{"formula": "a free-standing (101) film of 5 cation layers cut from anatase (I41/amd) TiO2", "case": "bare", "xc": "one-shot HSE06 on r2SCAN+rVV10 orbitals and geometries", "remark": "not checked against measurements; these methods wrongly put other TiO2 phases below rutile", "formation energy from the bulk rutile polymorph (P42/mnm) [meV per cation]": 50.7, "ΔE_bulk of the parent crystal vs. rutile (P42/mnm) [meV per cation]": -90.5}